Simulation summary

r2SCAN run on Zr4NiAg (P4/mcc) finished: mean atomic volume = 20 Å^3/atom
r2SCAN+rVV10 run on LiTl2GaI4 (P2/m) finished: mean atomic volume = 36 Å^3/atom
r2SCAN run on PdCuGa6 (C2/m) finished: mean atomic volume = 17 Å^3/atom
r2SCAN run on Mn3Co2RuAs3 (Amm2) finished: mean atomic volume = 14 Å^3/atom
r2SCAN run on La5Y2In4 (P2/m) finished: mean atomic volume = 31 Å^3/atom
r2SCAN+rVV10 run on La6SiP2Te3 (C2/m) finished: mean atomic volume = 31 Å^3/atom
r2SCAN run on SrPd3Rh4O12 (Im-3) finished: mean atomic volume = 11 Å^3/atom
r2SCAN run on Pt2Cu5 (C2/c) finished: mean atomic volume = 13 Å^3/atom
r2SCAN run on La3Pd2Au3 (Cmcm) finished: mean atomic volume = 24 Å^3/atom
r2SCAN+rVV10 run on BiMgInCl6 (P-31c) finished: mean atomic volume = 30 Å^3/atom
r2SCAN run on TiCoNiIn (F-43m) finished: mean atomic volume = 14 Å^3/atom
r2SCAN+U+rVV10 run on Ni(AsF6)2 (P-1) finished: mean atomic volume = 12 Å^3/atom